Simulation summary

Calculations on Mg3SeS2 (Cmcm) with HSE06 (remark: doubtful: it includes the strain energy of another functional's geometry) yield an alloy formation enthalpy from the P63/mmc parent compounds MgSe and MgS of 10.04 meV atom⁻¹.
Calculations on Mg$_{6}$SeS$_{5}$ (P$\bar{6}$2m) with HSE06 (remark: doubtful: it includes the strain energy of another functional's geometry) yield an alloy formation enthalpy from the P63/mmc parent compounds MgSe and MgS of 6.997 meV atom⁻¹.